Computed values

Be₁₂BC₅ [P4/mmm] | r2SCAN | volume per atom 7 Å³ per atom
SbSiTe3 [P-31m] | HSE06+D3 | volume per atom 30 Å³ per atom